* wurtzite gallium(III) nitride, nickel incorporated on the gallium sublattice (Ni_Ga), charge -1, spin 1, about C1 symmetry, nucleus: Ni with 4 N at 2.01 to 2.03 Å, part of the defect and with the most spin: r2SCAN on HSE06 geometries (remark: transition-metal guests' couplings missed their lab check; the orbital term is left out, and may be large) ⁶¹Ni anisotropic hyperfine interaction constant b (A∥ = a + 2b) 11.2 MHz